Computed values

a Ga dangling bond back-bonded to three N atoms near the interface of SiO2 on the polar faces of GaN (0.7 Å into the GaN from interface 1, the Ga face, (0001), of GaN against SiO2, total charge 0, reaction: among the atoms of Ga• + H2S, a step that breaks Ga-O, Ga-O and S-H and forms Ga-H and Ga-S) was studied in r²SCAN (remark: one path at one site in one model; not checked against measurements), where its relative energy of the initial state (zero: separated neutral dangling bond and H2S gas molecule) equals 0.61 eV and its relative energy of the final state (zero: separated neutral dangling bond and H2S gas molecule) equals -0.53 eV.